When In2SbAs in P-6m2 (at 2 GPa) is calculated with GGA-PBEsol, the average volume per atom is 24.5 Å³/atom. When GaAlBP<sub>3</sub> in Imm2 (on the lattice of InAlBP3) is calculated with EV93 (remark: doubtful), the electron band mass is 0.35 m_0. When Hg<sub>2</sub>Zn<sub>3</sub>Te<sub>5</sub> in I-4m2 (+1.5% biaxial strain in the (001) plane) is calculated with rev-vdW-DF2, the E(ε) − E(0) is 1.964 meV per atom and the average in-plane stress (tensile positive) is 0.665 GPa. We ran WC on Fe6GaIn in P4/mmm and found that its electronic density of states near the Fermi level (within about 0.2 eV) is 0.450 states/eV per atom, its near-E<sub>F</sub> spin polarization is -55.97 % and its largest local spin magnetic moment μ<sub>spin</sub> is 2.467 Bohr magnetons. We ran DFT-LDA on C<sub>20</sub>H<sub>12</sub>N<sub>4</sub>NiS<sub>8</sub> in P-1 and found that its electronic density of states near the Fermi level (within about 0.4 eV) is 0.109 states/eV per atom, its near-E<sub>F</sub> spin polarization is -1.58 % and its largest local spin magnetic moment μ<sub>spin</sub> is 0.168 Bohr magnetons. We ran HSE on Ta<sub>5</sub>VCo<sub>10</sub> in Immm (-1.5% biaxial strain in the (001) plane) and found that its net spin moment is 0.54 μB per atom. We ran PET-MAD-S 1.6+D3(BJ) (machine-learned potential) on KrF3 in P21/c (remark: without LO-TO splitting) and found that its top zone-centre optical mode is 602 cm⁻¹. When Ni<sub>2</sub>CrAl<sub>3</sub>O<sub>8</sub> in R-3m is calculated with HSE, the net spin moment is 0.50 μB per atom. We ran EAM (force field) on NiTaMo<sub>4</sub> in Cmmm and found that its average volume per atom is 15.4 Å³/atom. We ran DFT-LDA on WNbTe₄ in Cm (remark: doubtful: it includes the strain energy of another functional's geometry) and found that its formation energy is -0.27 eV per atom. We ran HSE on AgCu<sub>2</sub>Ga<sub>5</sub> in Cm (on the lattice of AgCu2Al5) and found that its electronic density of states near the Fermi level (within about 0.2 eV) is 0.247 states/eV per atom. When Co3Zn4 in R-3m is calculated with HISS (remark: doubtful: the cells may differ in a second way, such as a distortion that only some of them made, so their differences needn't come from the stated change), the electronic density of states near the Fermi level (within about 0.2 eV) is 0.258 states/eV per atom. We ran GGA-PBEsol on CoSn<sub>2</sub> in I4/mcm (+0.8% biaxial strain in the (100) plane) and found that its electronic density of states near the Fermi level (within about 0.2 eV) is 0.509 states/eV per atom, its E(ε) − E(0) is 1.779 meV per atom and its average in-plane stress (tensile positive) is 1.934 GPa. When ErV2 in P6/mmm is calculated with PBEsol+DMFT, the max. long-lived d moment (PM state) is 0.427 Bohr magnetons, the largest instantaneous d-shell moment m<sub>inst</sub> is 2.007 Bohr magnetons and the m*/m<sub>band</sub> is 1.404. We ran GGA-PBEsol on CaCrRh<sub>2</sub> in P4/mmm (at 3 GPa) and found that its net spin moment is 0.51 μB per atom. We ran GLLB-SC on delafossite AgInO<sub>2</sub> and found that its electron band mass is 0.33 m_0. When ZnCdSi<sub>2</sub>As<sub>4</sub> in I-4 is calculated with PBEsol+D3, the electron band mass is 0.08 m_0. When anti-NiAs-type NbN (at 1.5 GPa) is calculated with GGA-PBEsol, the electronic density of states near the Fermi level (within about 0.2 eV) is 0.315 states/eV per atom and the Fermi-surface average of v<sub>F</sub> is 4.316 10⁵ m/s. We ran r2SCAN+rVV10 on Pt2Ni3B2 in C2/m (at 1.5 GPa) and found that its computed band gap is 0.00 eV. When akimotoite (MgSiO3) in R-3 (+3% biaxial strain in the (11-20) plane) is calculated with PET-OMAD-S+D3(BJ) (machine-learned potential), the E(ε) − E(0) is 18.90 meV per atom and the average in-plane stress (tensile positive) is 10.98 GPa. We ran r²SCAN on FeCo2B4 in Immm and found that its longitudinal acoustic velocity (polycrystalline average) is 8.433 km s⁻¹, its polycrystalline shear wave velocity is 4.743 km s⁻¹ and its θ<sub>D</sub> from elastic constants is 799.4 K. When Y<sub>6</sub>AsBi<sub>3</sub>Sb<sub>2</sub> in C2 (+3% uniaxial strain along [100]) is calculated with TASK, the electronic density of states near the Fermi level (within about 0.4 eV) is 0.075 states/eV per atom. We ran r²SCAN on Hg<sub>3</sub>BeS<sub>2</sub>Se<sub>2</sub> in Cmm2 and found that its incompressibility is 60 GPa. We ran GGA-PBEsol on γ-TeO<sub>2</sub> (+1% uniaxial strain along [001]) and found that its absorption edge at α = 10 μm⁻¹ is 3.287 eV, its reflectivity at 589 nm is 20.09 %, its real part of the complex refractive index at 589 nm is 2.624, its imaginary refractive index (589 nm) is 0.000, its real part of the complex refractive index at 193 nm is 2.003 and its imaginary refractive index (193 nm) is 1.683. In experiments on unstrained TeO2 (amorphous), the refractive index is 2.239 (at 486.1 nm, ellipsometry). When Ga<sub>4</sub>TeSe<sub>3</sub> in P6<sub>3</sub>mc (+1% uniaxial strain along [1-100]) is calculated with DFT-LDA, the average volume per atom is 25.3 Å³/atom. When Ca<sub>2</sub>UAs<sub>2</sub>O<sub>10</sub> in C2/m is calculated with ωB97X, the computed band gap is 9.64 eV. When RaPtCl<sub>6</sub> in R-3m is calculated with HSE, the absorption edge at α = 10 μm⁻¹ is 3.607 eV, the reflectivity at 589 nm is 12.29 %, the real part of the complex refractive index at 589 nm is 2.080, the imaginary refractive index (589 nm) is 0.000, the real part of the complex refractive index at 193 nm is 1.644 and the imaginary refractive index (193 nm) is 0.696. We ran PET-OMat-S (machine-learned potential) on LiTcO<sub>4</sub> in Cmcm and found that its wavenumber of the lowest-lying optical phonon at the Brillouin zone centre (negative if imaginary) is 33.02 cm⁻¹. We ran GGA-PBEsol on Bi<sub>2</sub>Ge<sub>2</sub>O<sub>7</sub> in Fd-3m (-1.2% uniaxial strain along [001]) and found that its computed direct band gap is 2.920 eV. We ran HSE on Ti4CN3 in Cmmm and found that its computed band gap is 0.00 eV. We ran Stillinger-Weber (force field) on CdHg<sub>4</sub>Se<sub>5</sub> in I-4 and found that its elastic constant C<sub>44</sub> is 25.10 GPa, its isotropic Poisson ratio (VRH) is 0.322, its longitudinal acoustic velocity (polycrystalline average) is 3.211 km s⁻¹, its polycrystalline shear wave velocity is 1.644 km s⁻¹ and its θ<sub>D</sub> from elastic constants is 180.4 K. We ran evGW0@r2SCAN on Ba<sub>2</sub>ZnO<sub>3</sub> in Immm and found that its computed direct band gap is 2.142 eV.